Computed values

Calculations on ordered Mg$_{0.25}$Cd$_{0.75}$Te$_{0.5}$S$_{0.5}$ [Fmm2] with DFT (PBEsol) yield a bulk modulus B$_0$ of 48 GPa.
Calculations on LuAuO$_2$ [P6$_3$/mmc] with PBE0+SOC yield a calculated band-gap energy of 3.94 eV.
Calculations on In$_2$AlN$_3$ [Pm] with DFT (PBEsol) yield an atomic volume of 13.6 Å^3/atom.
With r2SCAN meta-GGA, we obtain for ScTe [P4/nmm] a ρ(300 K) of 83.6 μΩ-cm.